Computed values

tetragonal Cu2Nb(100) surface [I4/mmm, No. 139], 5.4 Å thick film by r2SCAN → E_surf 2.33 J/m^2
rhombohedral ZnRh2Ba(11-20) surface [R3m, No. 160], 8.7 Å thick film by r2SCAN → E_surf 1.19 J/m^2
Ni6Zn2C [P4/mmm], N substituting for C, 1 in 4 by PBEsol → lattice constant a 3.692 Å, lattice constant c 6.943 Å, doped-site bond distance d_avg, averaged over the 6 nearest neighbours 1.841 Å, lattice volume change on a per-atom basis 0.011 %
tetragonal Ga5Cu [I4/mcm, No. 140], neutral copper self-interstitial (Cu_i), 24-site supercell, μ_Cu at the Cu-rich limit by TM (remark: doubtful: it includes the strain energy of another functional's geometry) → defect formation energy 0.41 eV
YAu2In, (110) film, about 7 Å thick by PBEsol → lattice constant a 4.869 Å, b-axis lattice constant 6.885 Å, mean nearest-neighbour distance 2.948 Å, vertical distance between the top and bottom atoms 4.952 Å
tetragonal Pb2Lu(001) surface [I4/mmm, No. 139], 11.0 Å thick film by PBEsol → E_surf 0.53 J/m^2
orthorhombic CuPd6Fe2(001) surface [Fmmm, No. 69], 11.6 Å thick film by r2SCAN → density of states N(E) averaged over approximately E_F ± 0.2 eV 0.544 states/eV per atom, spin polarisation of the electronic states near the Fermi level -54.87 %, largest single-site spin moment (m_max) 3.634 μ_B
triclinic Au4As4SeS3 [P1, No. 1] by rev-vdW-DF2 (remark: doubtful: the cell and its end members may not have kept one structure) → E_mix (ref. AuAsS and AuAsSe, both Pca21) 1.199 meV per atom
tetragonal AgPt9Y2 [P4/mmm, No. 123], neutral silver-on-platinum antisite defect (AgPt) (site 4 of 4), 24-site supercell, all Δμ = 0 relative to the elemental phases by MACE-MPA-0 (machine-learned potential) → defect formation energy 0.15 eV
tetragonal AcBaO2I [I4mm, No. 107] by PBEsol → G_H 18.88 GPa, Hill-averaged Young's modulus 48.07 GPa, elastic stiffness constant C11 87.24 GPa, elastic stiffness constant C12 28.83 GPa, elastic stiffness constant C13 18.74 GPa, elastic stiffness constant C33 38.97 GPa
W4MoGe5Si5 [Cm], neutral W-on-Si antisite (site 4 of 5), 30-atom cell by r2SCAN → density of states N(E) averaged over approximately E_F ± 0.4 eV 0.272 states/eV per atom
monoclinic VTa3Se10 [Pm, No. 6] by rev-vdW-DF2 → E_form -0.37 eV per atom